Computed values

According to r2SCAN meta-GGA, an O atom (bonded to 1 Ga and 3 Zn; 3.25 Å from the defect) at an O vacancy holding one H (charge +1; as H on metal; the missing O was bonded to 2 In and 2 Zn; nearest metals In at 1.9 Å, In at 2.4 Å, Zn at 2.8 Å, Zn at 2.8 Å and Zn at 3.0 Å) in amorphous InGaZnO4 (cooled at 270 K/ps) (remark: such values missed their lab check; a learned potential made the glass) has an electric quadrupole coupling constant C_Q of the O-17 nucleus of 3.03 MHz and an asymmetry ηQ of the quadrupole coupling tensor of 0.66.